## (101) surface of α-cristobalite SiO2 with 4.9 Q³ silanols per nm², reaction O-H* + SiH2(NHtBu)2 → O-SiH(NHtBu)2* + H2 (first ligand exchange), 1.63 nm² supercell
r2SCAN+rVV10 results
remark: charges from the smooth valence density
Bader charge on the reacting O atom in the transition state: -1.52 e
Bader charge on the reacting Si atom in the transition state: 2.95 e

## InGaZnO4 in the amorphous phase, O atom (bonded to 1 In and 2 Ga; to 1 In, 2 Ga and 1 Zn without the defect; 3.65 Å from the defect) at an O vacancy (charge +2; the missing O was bonded to 1 In and 3 Zn; nearest metals Zn at 2.2 Å, In at 2.2 Å, Zn at 2.4 Å, Zn at 2.5 Å and Zn at 3.3 Å)
r²SCAN results
remark: not checked against measurements; a learned potential made the glass; without the cell's charged background, about 0.2 eV higher per unit of positive charge; with the core hole its sign may differ
initial-state ΔBE(O 1s) vs. the O mean in the defect-free film: 0.32 eV
initial-state contribution to the O 1s binding energy shift, referenced to the same atom with no defect present: 0.01 eV